First-principles data

Calculations on tetragonal Fe₄Pd₅Au (space group #123) with DFT-r2SCAN yield a ρλ figure of merit along the worst transport axis of 14.9 ×10⁻¹⁶ Ω m² and a spin polarization of the current of 50 %.
With DFT-r2SCAN, we obtain for monoclinic La₈CoIrPd₂ (space group #10) a cell volume per atom of 31.7 Å³ per atom.
Calculations on monoclinic YBeF₅ (space group #15) with DFT-r2SCAN yield an energy separation between the two highest valence bands of 0.00 eV.
Calculations on PbMgTeO6 (space group P-31c) with r2SCAN shifted to the HSE06 gap yield a long-wavelength limit of the optical refractive index n_∞ of 2.15, an electronic dielectric constant of 4.61, a n(589 nm) of 2.29, a static electronic birefringence of 0.002, a Δn(589 nm) of 0.028 and a direct-transition absorption onset at α = 1 × 10⁴ cm⁻¹ of 1.91 eV.
Calculations on hexagonal La₆ZnSn₂ (space group #189) with DFT-r2SCAN (remark: metallic, and in good metals electrons carry most of the heat) yield a ratio of bulk to shear moduli (K/G) of 1.97, a longitudinal speed of sound of 3.41 km/s, a transverse acoustic velocity of 1.88 km/s, an average sound speed v_avg of 2.09 km/s, a Debye temperature of 195 K and a minimum lattice thermal conductivity of 0.39 W m-1 K-1.
Calculations on rhombohedral Ba₂CuAu₆Si (space group #166) with DFT-r2SCAN yield a real part of the dielectric function at 633 nm of -4.2 and an optical dielectric constant (imaginary part, 633 nm) of 12.
Calculations on triclinic Ni₈Rh₆Zn (space group #2) with DFT-r2SCAN yield a cell volume per atom of 12.2 Å³ per atom.
Calculations on orthorhombic Rh₆Zn₅Si (space group #71) with DFT-r2SCAN yield a Drude plasma frequency of 5.94 eV, a √⟨v_F²⟩ of 7.26 ×10⁵ m/s, a ρλ of 10.5 ×10⁻¹⁶ Ω m², a lowest free-carrier plasma energy of 5.78 eV, a largest principal value of ω_p of 6.08 eV and a ρλ product along the best axis of 10.3 ×10⁻¹⁶ Ω m².
With DFT-r2SCAN, we obtain for orthorhombic Ti₂AlGe₃ (space group #38) a N_3d(E_F) of Ti in states/(eV·Ti atom) of 0.67, a N_3p(E_F) of Al in states/(eV·Al atom) of 0.11, a N_4s(E_F) of Ge in states/(eV·Ge atom) of 0.010 and a N_4p(E_F) of Ge in states/(eV·Ge atom) of 0.080.
With DFT-r2SCAN, we obtain for hexagonal TiNbNi₆ (space group #187) a Drude plasma frequency of 2.93 eV, a √⟨v_F²⟩ of 2.75 ×10⁵ m/s, a ρλ of 18.1 ×10⁻¹⁶ Ω m², a lowest free-carrier plasma energy of 2.50 eV, a largest principal value of ω_p of 3.65 eV and a ρλ product along the best axis of 10.2 ×10⁻¹⁶ Ω m².
Calculations on triclinic Rb₅Ni₂O₄ (space group #2) with DFT-r2SCAN yield an E_VBM − E_VBM(opposite spin) of 0.73 eV and a fully spin-polarised energy range at the bottom of the conduction band of 0.93 eV.
Calculations on monoclinic Mn₁₃Al₄Sb₂Si₂O₂₈ (space group #12) with DFT-HSE06 yield a calculated minimum direct energy gap of 2.94 eV and a calculated band-gap energy (incl. SOC) of 2.88 eV.
With DFT-r2SCAN, we obtain for hexagonal Mg₁₀Zn₃In₃ (space group #189) a cell volume per atom of 21.3 Å³ per atom.
Calculations on tetragonal Pd₄Cu₄Zn (space group #139) with DFT-r2SCAN yield an imaginary part of the interband dielectric function at 0.5 eV of 33, an imaginary part of the interband dielectric function at 0.75 eV of 23, an imaginary part of the interband dielectric function at 1 eV of 25, an imaginary part of the interband dielectric function at 1.25 eV of 23, an imaginary part of the interband dielectric function at 1.5 eV of 21 and an imaginary part of the interband dielectric function at 2 eV of 16.
With r2SCAN+rVV10, we obtain for InSnO2F (space group P4mm) an in-plane electron effective mass m*_ab of 0.47 m₀ and a m_e* along c of 0.35 m₀.
With DFT-r2SCAN, we obtain for orthorhombic ErRh₃Si₂ (space group #74) a G of 103 GPa, a modulus of elasticity in tension of 262 GPa, a Poisson's ratio of 0.27, a theoretical density of 9.47 g/cm³, a modulus of hydrostatic compression of 187 GPa and a universal anisotropy index (5G_V/G_R + K_V/K_R − 6) of 0.16.